Crystal; Space group; Case; Theory; Remark; Result
C12H8AgN5O3; C2, monoclinic; at p = 2 GPa; r2SCAN+D3(BJ); -; "a-axis length 26.63 Å; lattice parameter b 6.205 Å; unit cell dimension c 3.408 Å; ρ 2.244 g/cm³; average nearest-neighbor distance ⟨d_NN⟩ 1.192 Å; minimum first-shell coordination distance d_min of H 1.078 Å"
Ca2CrO3I; P4/nmm; -; rVV10; -; "harmonic mean of the directional hole effective masses 3.030 m_e; highest spin moment of any atom 2.686 μB; magnetocrystalline anisotropy energy (MAE, easy axis positive) 0.001 meV per atom; magneto-crystalline anisotropy energy (MAE) per volume (positive values favour an easy axis) 0.009 MJ/m³; element-resolved orbital moment for the most magnetic element -0.030 μB; shear modulus (VRH average) 32.36 GPa"
C15H10O2; P-1, triclinic; at p = 0.5 GPa; r2SCAN+D3(BJ); -; calculated E_g 1.84 eV
Zr2Ti2O; P4/mmm, tetragonal; -; OFR2; -; electronic DOS in a window of about ±0.2 eV centered on the Fermi energy 1.049 states/eV per atom
Sn3NbS5Se3; Cm, monoclinic; -; DFT-PBEsol; -; electronic DOS in a window of about ±0.4 eV centered on the Fermi energy 0.302 states/eV per atom
KOsOCl4; C2/m; +0.8% uniaxial strain along [010]; rev-vdW-DF2; -; "electronic DOS in a window of about ±0.2 eV centered on the Fermi energy 0.655 states/eV per atom; spin polarisation of the electronic states near the Fermi level -49.65 %; highest spin moment of any atom 0.550 μB; E(ε) − E(0) 0.908 meV per atom; uniaxial tensile stress (negative in compression) 1.771 GPa"
GeSb2Se4; -; nanosheet; rev-vdW-DF2; doubtful; electron affinity χ 4.97 eV
Ti2Ni4ZnAl; P-3m1; -; SevenNet-0 (machine-learned potential); -; ΔH_f -0.50 eV per atom